Mg2SeS (P-4m2), (112) surface
functional: DD-RSH-CAM, as a correction to r²SCAN
ionization energy (IE) calculated with the DD-RSH-CAM hybrid functional: 7.56 eV
depth of the DD-RSH-CAM conduction band minimum below the vacuum level: 2.77 eV